First-principles data

With r²SCAN + SOC, we obtain for CaMgO<sub>6</sub>Ti<sub>2</sub> [C2/c] a valence spin splitting of 0.00 meV, a valence spin splitting coefficient α of 0.00 eV Å, a conduction spin splitting of 0.00 meV and a conduction spin splitting coefficient α of 0.00 eV Å.